First-principles data

Ga4Ag4La3 (Immm, no. 71); DFT-r2SCAN; permittivity at 633 nm (ε1): -2.0; permittivity at 633 nm (ε2): 13
C22H16O2 (P1); r²SCAN+rVV10; electrons per atom (filled shells, C 2p): 2.8; band centre from the valence band top (filled shells, C 2p): -4.27 eV; electrons per atom (filled shells, H 1s): 0.7; band centre from the valence band top (filled shells, H 1s): -5.21 eV; electrons per atom (filled shells, O 2p): 4.4; band centre from the valence band top (filled shells, O 2p): -3.93 eV
Zn4RuY5 (P4/mmm, no. 123); DFT-r2SCAN; mean Bader charge (Y): 1.49 e; mean Bader charge (Ru): -1.89 e; mean Bader charge (Zn): -1.40 e
Sr4SbAs (P4/mmm); r²SCAN+rVV10; mean interband ε2 from 800 to 2500 nm: 1.1
MoMnBaO6 (P312, no. 149); r²SCAN+U; effective density of valence states at 300 K: 1.2e+20 per cm³; distance to the next valence band of its spin: 0.29 eV; distance to the valence top of the other spin: 0.17 eV
Ti4PdBi2 (I4/mcm); DFT-r2SCAN; log moment slope with log volume: 1.21; hydrostatic bulk modulus: 82.8 GPa
Sn2Ru2Y2C (C2/m, no. 12), recoil-free γ-ray resonance absorption by ruthenium-99; DFT-r2SCAN; isomer shift against Ru metal (Ru): -0.25 mm/s; quadrupole coupling (Ru): 0.25 mm/s; field gradient Vzz (Ru): 3.20 ×10²¹ V/m²; field gradient's asymmetry (Ru): 0.56
SbAs (R3m, no. 160); r²SCAN+rVV10; bulk modulus: 44 GPa